First-principles data

reaction Mo(N(CH3)2)4(g) + 8 O2(g) → Mo(s) + 8 CO2(g) + 12 H2(g) + 2 N2(g) by RPBE//rev-vdW-DF2 (remark: this method missed its lab check, putting depositions too far uphill) => ZPE-uncorrected reaction energy (electronic energies only) -29.34 eV, Δ_rG at 200 °C, p_i = 1 bar for every gas -38.99 eV, Δ_rG at 300 °C, p_i = 1 bar for every gas -40.55 eV, Δ_rG at 400 °C, p_i = 1 bar for every gas -42.13 eV
reaction Ru(acac)3(g) + 24 O3(g) → Ru(s) + 15 CO2(g) + 21/2 H2(g) + 24 O2(g), acac: acetylacetonate by optB88-vdW//rev-vdW-DF2 (remark: this method missed its lab check, putting depositions too far uphill) => ZPE-uncorrected reaction energy (electronic energies only) -78.31 eV, Δ_rG at 200 °C, p_i = 1 bar for every gas -95.68 eV, Δ_rG at 300 °C, p_i = 1 bar for every gas -98.95 eV, Δ_rG at 400 °C, p_i = 1 bar for every gas -102.20 eV